First-principles data

Within DFT (PBEsol), the (110) surface plane of half-Heusler YbPdBi (9.4 Å thick film) is found to have a work function of 3.8 eV.